First-principles data

Calculations on a CrSnO4(100) slab (I-4m2, tetragonal) (3.8 Å slab) with PBEsol yield a mean density of states in a window of roughly ±0.2 eV centred on E_F of 0.514 states/eV per atom, a spin polarisation of the electronic states near the Fermi level of 100 % and a highest spin moment of any atom of 1.534 μ_B. Calculations on TiNi5 (Cmmm, orthorhombic) with r2SCAN yield a cell length a of 3.535 angstrom, a unit cell dimension b of 10.56 angstrom, a unit-cell parameter c of 3.565 angstrom, a theoretical density of 8.515 g cm⁻³, an average nearest-neighbor distance ⟨d_NN⟩ of 2.472 angstrom and a closest atom–atom distance of 2.439 angstrom. Calculations on lead at the silver position (PbAg) (next to 4 Ag, 5 Co and 3 Cu) in Co2Ag2Cu3 (Cm, monoclinic) (sublattice concentration 1/10) with BLYP (remark: doubtful: it includes the strain energy of another functional's geometry) yield a substitution energy E_sub of 0.9 eV. With r2SCAN, we obtain for cadmium at the gallium position (CdGa) (next to 12 Fe and 2 Ga) in Fe13Ga3 (Amm2, orthorhombic) (sublattice concentration 1/6) a cell length a of 8.240 angstrom, a unit cell dimension b of 5.725 angstrom, a unit-cell parameter c of 8.360 angstrom, an average distance from the dopant site to its 14 nearest neighbors of 2.739 angstrom and a volumetric strain based on volume per atom of 1.603 %. With PBEsol, we obtain for silver at the gold position (AgAu) in Au2Cu3 (P4/m, tetragonal) (sublattice concentration 1/12) a substitution energy E_sub of 0.3 eV. Calculations on a neutral scandium vacancy (VSc) in Sc2Co6B (Fm-3m, cubic) (36-atom supercell, elemental reference states) with PBEsol (remark: doubtful: the cells may be in different spin or electronic states, so their differences needn't come from the stated change) yield an E_f of 4.1 eV. Calculations on a CaLaPd4Ga2(11-20) slab (P-6m2, hexagonal) (4.4 Å slab) with r2SCAN yield a surface energy of 1.0 J m⁻². With HSE06, we obtain for a neutral palladium vacancy (VPd) in PdZn3 (I4/mmm, tetragonal) (supercell of 36 atoms, under zinc-rich conditions) (remark: doubtful: it includes the strain energy of another functional's geometry) an E_f of 0.6 eV. With SevenNet-0 (machine-learned potential), we obtain for a neutral Sn-on-Cu antisite (next to 8 Pd and 4 Sn) in Pd4Cu3Sn2 (C2/m) (36-atom cell, from the pure elements) an E_f of 0.2 eV. With HSE06, we obtain for Sc15Mo3N16F2 (C2, monoclinic) (middle one of the dopant pairs) (remark: doubtful: it includes the strain energy of another functional's geometry) a defect–defect interaction energy (negative if attractive) of 1.330 eV. With r2SCAN+D3(BJ)+SOC, we obtain for a neutral Mo-on-Ta antisite in Ta2Mo3 (I4/mmm) (25-atom cell, Mo-rich) (remark: doubtful: it includes the strain energy of another functional's geometry) an E_f of -0.1 eV. Calculations on the (100) surface of AgCuTl2Cl6 (I4/mmm) (6.9 Å film) with HSE06 (remark: doubtful: this k-mesh is coarse for a metal) yield a valence band maximum below the vacuum level of 7.1 eV. With HSE03, we obtain for a MoPd4(10-11) slab (R-3m, rhombohedral) (4.7 Å slab) a vacuum work function of 4.8 eV. With HSE06, we obtain for a Co4NiAl5(110) slab (P4/mmm, tetragonal) (8.0 Å slab) a vacuum work function of 4.7 eV. With r2SCAN, we obtain for a NaScGe2O6(001) slab (C2/c, monoclinic) (8.0 Å slab) a calculated band-gap energy of 2.4 eV. With SOGGA, we obtain for the (010) surface of LuNi (Pnma) (8.0 Å film) (remark: doubtful: it includes the strain energy of another functional's geometry) a surface energy of 1.7 J m⁻². With r2SCAN, we obtain for In substituting for Al (site 2 of 3) in La2Au3AgAl4 (C222) (1 in 12) a mean density of states in a window of roughly ±0.4 eV centred on E_F of 0.493 states/eV per atom. Calculations on an Y4BiTe3(100) slab (I4/mmm, tetragonal) (12.2 Å slab) with r2SCAN yield an average nearest-neighbor distance ⟨d_NN⟩ of 3.069 angstrom, a slab thickness d between the centres of the outermost atoms of 10.19 angstrom and a closest atom–atom distance of 3.015 angstrom. With HSE06, we obtain for the (010) surface of In4GaP4As (Imm2) (4.1 Å film) a valence band maximum below the vacuum level of 5.6 eV. With r2SCAN+SOC, we obtain for a MoAl(100) slab (P4/nmm, tetragonal) (4.8 Å slab) a vacuum work function of 4.1 eV. With HISS+SOC, we obtain for a Pb6STe5(10-10) slab (P-3m1, trigonal) (11.7 Å slab) an electron affinity (EA) of 4.4 eV. Calculations on Mn2Zr2CGe2 (I4/mmm, tetragonal) with MACE-MPA-0 (machine-learned potential) yield a cell volume per atom of 15 Å3/atom. Calculations on In2ZrTiF10 (Cm, monoclinic) with OFR2 yield a calculated band-gap energy of 1.8 eV. Calculations on a slab model of the (311) surface of platinum dialuminide (thickness ≈ 7 Å) with HISS yield a mean density of states in a window of roughly ±0.2 eV centred on E_F of 0.418 states/eV per atom. Calculations on FGT (P63/mmc, hexagonal) with PBEsol+DMFT yield a maximum dynamically screened moment of a d shell in the paramagnetic state of 2.007 μ_B and a max. instantaneous d moment of 2.448 μ_B. With HSE06, we obtain for Ni substituting for Rh in ScHfRhZn (F-43m) (1 in 8) a mean density of states in a window of roughly ±0.4 eV centred on E_F of 0.436 states/eV per atom. Calculations on a Zr2Ni2In(110) slab (Cmmm, orthorhombic) (11.3 Å slab) with SevenNet-l3i5 (machine-learned potential) yield a surface energy of 1.4 J m⁻². With r2SCAN+SOC, we obtain for copper at the zirconium position (CuZr) in AlB2-type zirconium diboride (P6/mmm, hexagonal) (12.5% Cu-doped) a mean density of states in a window of roughly ±0.4 eV centred on E_F of 0.158 states/eV per atom. With N12, we obtain for Hf3RhCo2 (P4/mmm, tetragonal) a mean density of states in a window of roughly ±0.2 eV centred on E_F of 1.072 states/eV per atom, a spin polarisation of the electronic states near the Fermi level of -14.07 % and a highest spin moment of any atom of 0.717 μ_B. With MACE-MPA-0 (machine-learned potential), we obtain for Fe substituting for Ru in MgRuNi2C (P4/mmm) (1 in 6) a substitution energy E_sub of 0.0 eV. Calculations on an YTaN2(10-10) slab (R-3m, rhombohedral) (3.7 Å slab) with r2SCAN+SOC yield a calculated band-gap energy of 0.0 eV. Calculations on a Co5CuGa4(110) slab (P4/mmm, tetragonal) (8.0 Å slab) with HSE06 yield a net spin moment of 0.8 μB per atom.